Computed values

Task: estimate the MACE-MPA-0 (machine-learned potential) result for In2Ga2S5Se (C2) (-4.5% uniaxial strain along [100]) (remark: without LO-TO splitting).
Answer: highest zone-center phonon 330 cm⁻¹

Q: What does rVV10 give for InAlTe3 (P2_1/m) (remark: without LO-TO splitting)?
A: The highest zone-center phonon is 370 cm⁻¹.

Q: What does MACE-MPA-0 (machine-learned potential) give for MnInNO (Pmc2_1) (remark: not the ground state; without LO-TO splitting)?
A: The highest zone-center phonon is 495 cm⁻¹.

Task: estimate the PET-OMat-S (machine-learned potential) result for Pb2GeSeTe2 (Imm2) (remark: without LO-TO splitting).
Answer: highest zone-center phonon 142 cm⁻¹